Simulation summary

| Crystal | System | Theory | Remark | Ionization potential [eV] |
|---|---|---|---|---|
| Si2AsP | 2D slab, in-plane strain: -2%, biaxial | DFT (PBE) | - | 5.49 |
| Hf3SeS5 | 2D slab | HSE06@PBE | - | 6.64 |
| PbSnO2 | 2D slab, in-plane uniaxial ε = +1%, ⊥ shortest lattice translation | DFT (PBE) | - | 4.63 |
| ZrS2 | 2D slab, in-plane strain: +2%, biaxial | HSE06@PBE | - | 7.14 |
| SnGeSe2 | sheet | DFT-LDA | doubtful: the k-points may have missed a band edge, or a crossing of bands | 4.70 |
| ZrSSe | 2D slab, in-plane strain: +1%, biaxial | optB86b-vdW | doubtful | 6.06 |
| PbPS3 | 2D slab | r2SCAN meta-GGA | - | 6.32 |
| Hf2TiSnS8 | 2D slab, in-plane uniaxial ε = +0.5%, ⊥ shortest lattice translation | DFT (PBEsol) | - | 6.34 |
| SnO | sheet, -2% biaxial strain in its plane | DFT (PBEsol) | - | 5.64 |
| Zr4SSe7 | 2D slab, in-plane strain: -1.5%, biaxial | DFT (PBE) | - | 5.54 |
| SnPt2S6 | 2D slab | DFT-LDA | - | 6.32 |
| Bi3SbS3Te3 | 2D slab, in-plane strain: +2%, biaxial | DFT (PBE) | doubtful | 5.78 |
| In2Ga2SSe3 | 2D slab, in-plane strain: -0.75%, biaxial | HSE06@PBE | doubtful | 6.48 |
| GeSb2Se4 | 2D slab | rev-vdW-DF2 | doubtful | 5.04 |
| ZrSnS4 | 2D slab | HSE06 hybrid DFT | - | 7.16 |
| CaCl2 | 2D slab, in-plane uniaxial ε = +1.5%, ⊥ shortest lattice translation | r²SCAN+D3(BJ) | - | 8.54 |
| Sn3S4Se2 | sheet, -0.75% uniaxial strain in its plane, at right angles to a shortest lattice vector | DFT (PBEsol) | - | 6.17 |
| Sb2OTe2 | sheet, +0.75% biaxial strain in its plane | DFT (PBE) | - | 4.65 |
| WMoS4 | 2D slab, in-plane uniaxial ε = +6%, ⊥ shortest lattice translation | DFT (PBE) | - | 5.74 |
| Bi2InSbSe6 | 2D slab | DFT (PBEsol) | doubtful | 5.48 |
| W2MoS6 | 2D slab, in-plane uniaxial ε = +2.4%, ⊥ shortest lattice translation | r2SCAN meta-GGA | - | 5.97 |
| AuCl | sheet, +0.5% biaxial strain in its plane | PBE+D3 | - | 5.70 |
| HfSn2Se6 | 2D slab, in-plane strain: +1.5%, biaxial | PW91 | - | 5.97 |
| BiSnSbS4 | 2D slab | HSEsol | doubtful | 6.17 |